Calculated properties

formula; space group; theory; remark; result
V3C2; P21/m; r2SCAN; -; shortest V–C bond length 1.97 Å
BaPdPtSn; R3m; r2SCAN; -; "average volume of barium atoms by Bader partitioning 28.3 Å^3; average volume of palladium atoms by Bader partitioning 23.6 Å^3; average volume of platinum atoms by Bader partitioning 27.4 Å^3; average volume of tin atoms by Bader partitioning 24.2 Å^3"
Mg3Ni2Sn2; R-3m; r2SCAN; -; formation energy from the elements -0.20 eV per atom
C2H5KN3O3PS2; P-1; r2SCAN+rVV10; -; "elastic tensor component C44 9.3 GPa; elastic tensor component C55 10.8 GPa; elastic tensor component C66 14.8 GPa; elastic tensor component C14 2.7 GPa; elastic tensor component C15 4.0 GPa; elastic tensor component C16 8.1 GPa"
Ti2AuGa; P4/mmm; r2SCAN; -; formation energy from the elements -0.48 eV per atom
ZnNiMoO(PO4)2; Pnma; r2SCAN+U; -; atomic volume 12.0 Å³ per atom
SrPt2InSn; P4/nmm; r2SCAN; -; "avg. Bader charge (Sr) 1.46 e; avg. Bader charge (Pt) -1.26 e; avg. Bader charge (In) 0.48 e; avg. Bader charge (Sn) 0.57 e"
SrRh2IrGa4; R-3m; r2SCAN; metallic, and in good metals electrons carry most of the heat; "ratio of bulk to shear moduli (K/G) 1.81; longitudinal sound velocity vL 4.42 km s⁻¹; vt 2.49 km s⁻¹; average speed of sound 2.77 km s⁻¹; θD 316 K; theoretical minimum κL 0.77 W/m-K"